Crystal  Case  Functional  Remark  Vertical (+2 → +1) level relative to the valence band maximum of 4H-SiC [eV]  Vertical (+1 → +2) level relative to the valence band maximum of 4H-SiC [eV]  Ionic relaxation energy in charge state +2 after a vertical transition from charge state +1 [eV]  Configuration coordinate displacement ΔQ for the +2/+1 transition [amu^½ Å]
near-interface V_Si at Al2O3/4H-SiC(0001)  SiC side of interface 2 between C-face 4H-SiC(000-1) and Al2O3, depth 1.4 Å, site with bonds to 4 C  DFT-HSE06  one site in one model; a metastable level; the defect moves or rebonds away from this site; includes a wider rearrangement of the stack; not converged with the cell's size; this method missed its lab check; includes rebonding  2.20  0.95  2.06  12.1